Simulation summary

r2SCAN run on NaHSO4 (P1) finished: mean atomic volume = 11 Å³/atom